Calculated properties

Compound & Symmetry & Functional & Surface energy per unit area [J/m^2] \\
\hline
LuMn$_3$B$_2$ (11$\bar{2}$1) & P6/mmm, #191 & r2SCAN & 2.23 \\
Cu$_2$CdSiO$_4$ (110) & I$\bar{4}$2m, #121 & r2SCAN & 0.64 \\